Computed values

Calculations on neutral V_Mg in B1 Mg2 Ni3 (R3̄m, rhombohedral) (24-atom cell) with hybrid DFT (HSE06) yield a density of states within about 0.4 eV of the Fermi level of 0.324 states/eV per atom.

Calculations on Pt_Sn in Au5 Sn1 (R32, rhombohedral) (25% Pt) with WC (remark: doubtful) yield a density of states within about 0.4 eV of the Fermi level of 0.365 states/eV per atom.

Calculations on neutral V_Cu in Al1 Cu1 Ti2 (Pmmm, orthorhombic) (32-atom cell) with AM05 yield a density of states within about 0.4 eV of the Fermi level of 0.967 states/eV per atom.

Calculations on neutral Alᵢ in Al1 Cl5 Y4 (P1̄, triclinic) (30-atom cell) with SOGGA yield a density of states within about 0.4 eV of the Fermi level of 0.438 states/eV per atom.

With AM05, we obtain for PtAu2 (I4/mmm) a density of states within about 0.4 eV of the Fermi level of 0.505 states/eV per atom.

Calculations on PdAuSn4 (P4/mmm) with DFT (PBEsol) yield a density of states within about 0.4 eV of the Fermi level of 0.439 states/eV per atom.

Calculations on Zr_Nb in Mo6 Nb1 V1 (P4/mmm, tetragonal) (1 in 4) with DFT (r2SCAN) yield a density of states within about 0.4 eV of the Fermi level of 0.545 states/eV per atom.

Calculations on neutral V_Pd (site 1 of 4) in Cu1 In2 Pd9 (P4/mmm, tetragonal) (24-atom cell) with hybrid DFT (HSE06) yield a density of states within about 0.4 eV of the Fermi level of 0.493 states/eV per atom.

Calculations on Al8 Co1 Hf2 (P4/mmm, tetragonal) with optB86b-vdW yield a density of states within about 0.4 eV of the Fermi level of 0.371 states/eV per atom.

Calculations on Cu substituting for Cr in WCr4Ga (F-43m) (1 in 16) with MVS yield a density of states within about 0.4 eV of the Fermi level of 0.702 states/eV per atom.

Calculations on HfTaSe (P4/nmm) with HSE06+D3(BJ) yield a density of states within about 0.4 eV of the Fermi level of 0.387 states/eV per atom.

With optB86b-vdW, we obtain for Au3 Ga1 In1 Sn1 (P2₁/m, monoclinic) a density of states within about 0.4 eV of the Fermi level of 0.349 states/eV per atom.

Calculations on neutral Ca_La in Ca1 La1 Ru1 Y2 (P4/mmm, tetragonal) (30-atom cell) with r2SCAN+SOC yield a density of states within about 0.4 eV of the Fermi level of 0.911 states/eV per atom.

With vdW-DF-cx, we obtain for Au_Zn in Pd1 Y1 Zn1 (P31m, trigonal) (1 in 9) a density of states within about 0.4 eV of the Fermi level of 0.642 states/eV per atom.

Calculations on Ga_Si in Nb1 Se1 Si1 (P4/nmm, tetragonal) (1 in 8) with r2SCAN+D3(BJ)-ATM yield a density of states within about 0.4 eV of the Fermi level of 0.383 states/eV per atom.

Calculations on neutral V_Si in Cr1 Si1 (P4/nmm, tetragonal) (32-atom cell) with hybrid DFT (HSE06) yield a density of states within about 0.4 eV of the Fermi level of 0.328 states/eV per atom.

Calculations on Al1 Ga3 N1 P3 (R3m, rhombohedral) with DFT (PBEsol) yield a density of states within about 0.4 eV of the Fermi level of 0.088 states/eV per atom.

Calculations on Al2 Ni1 Sr1 (R3̄m, rhombohedral) with HISS yield a density of states within about 0.4 eV of the Fermi level of 0.532 states/eV per atom.

Calculations on Li_Fe in CuAl2-type FeGe₂ (1 in 8) with DFT (r2SCAN) yield a density of states within about 0.4 eV of the Fermi level of 0.385 states/eV per atom, a spin polarisation near the Fermi level of -7.00 %, a net spin moment of the cell of 10.45 μB and a largest spin moment on one atom of 2.258 μB.

Calculations on neutral Ir_Y in Ir1 Ni1 Y2 (P4/mmm, tetragonal) (32-atom cell) with DFT (r2SCAN) yield a density of states within about 0.4 eV of the Fermi level of 0.636 states/eV per atom.

Calculations on Cu substituting for Au in LaAuSi (P63/mmc) (25% Cu) with DFT (PBEsol) yield a density of states within about 0.4 eV of the Fermi level of 0.601 states/eV per atom.

Calculations on neutral V_Ba in Ba2 Ga2 Sr1 Zn2 (R3̄m, rhombohedral) (28-atom cell) with DFT (r2SCAN) yield a density of states within about 0.4 eV of the Fermi level of 0.786 states/eV per atom.

With DFT (PBEsol), we obtain for Al1 Ru5 Ti4 (P4/mmm, tetragonal) a density of states within about 0.4 eV of the Fermi level of 0.314 states/eV per atom, a shear modulus (Hill average) of 114.0 GPa, a Young's modulus (Hill average) of 293.4 GPa, an elastic constant C11 of 426.5 GPa, an elastic constant C12 of 132.0 GPa and an elastic constant C13 of 129.2 GPa.

With DFT (r2SCAN), we obtain for neutral In_Mg in Hf1 In1 Mg2 (P4/mmm, tetragonal) (32-atom cell) a density of states within about 0.4 eV of the Fermi level of 0.391 states/eV per atom.

With OFR2, we obtain for C6 Hf1 Y4 Zr1 (C2/m, monoclinic) a density of states within about 0.4 eV of the Fermi level of 0.631 states/eV per atom.

With DFT (r2SCAN), we obtain for Pt1 Se1 (Fm3̄m, cubic) a density of states within about 0.4 eV of the Fermi level of 0.481 states/eV per atom, a shear modulus (Hill average) of 38.89 GPa, a Young's modulus (Hill average) of 107.1 GPa, an elastic constant C11 of 287.1 GPa, an elastic constant C12 of 74.51 GPa and an elastic constant C44 of 16.72 GPa.

With r2SCAN+rVV10, we obtain for Ni substituting for Si in Fe2Al3Si (Fd-3m) (1 in 4) a density of states within about 0.4 eV of the Fermi level of 0.613 states/eV per atom.

Calculations on Li_Cu (12-fold site) in Ag5 Cu3 (C2/m, monoclinic) (1 in 9) with hybrid DFT (HSE06) yield a density of states within about 0.4 eV of the Fermi level of 0.220 states/eV per atom.

Calculations on Ga4 Pt1 Y1 (Cmcm, orthorhombic) with DFT (r2SCAN) yield a density of states within about 0.4 eV of the Fermi level of 0.257 states/eV per atom.

With hybrid DFT (HSE06), we obtain for W_Pd in Pd1 Ta1 (P4/nmm, tetragonal) (25% W) a density of states within about 0.4 eV of the Fermi level of 0.484 states/eV per atom.

With optB88-vdW, we obtain for neutral Hᵢ in P4 Pa3 (I4̄3d, cubic) (28-atom cell) a density of states within about 0.4 eV of the Fermi level of 1.340 states/eV per atom.

With vdW-DF-C09, we obtain for neutral Sbᵢ in In3 La10 Sb3 (P6̄2m, hexagonal) (32-atom cell) a density of states within about 0.4 eV of the Fermi level of 1.162 states/eV per atom.